Computed values

formula; case; functional; remark; result
SiO2 (amorphous, dried, strained and exposed Si sites, 1.4 free OH/nm²); band of the symmetric C-H stretch of CH3 bonded to Si (3 modes per cell) at the reacting site after the step O-H* + SiMe3(NMe2) → O-SiMe3* + HNMe2, computational cell 1.5 nm² in area; r2SCAN+rVV10; "one small patch, and a learned potential made the glass; the product may have lower forms"; "average length of the stretching bonds 1.094 Å; bond-projected interatomic force constant in Cartesian coordinates 30.0 eV/Å²"
adsorbate-free Si(001)-(2x1); band of the antisymmetric Ge-H stretch of GeH2 bonded to Ge and Si (one mode per cell) at the reacting site after the step Ge2H6(g) → Ge2H5* + H* (at neighbouring atoms of two dimers in one row (bare Si and bare Si)), computational cell 2.4 nm² in area; rev-vdW-DF2; the product may have lower forms; average length of the stretching bonds 1.541 Å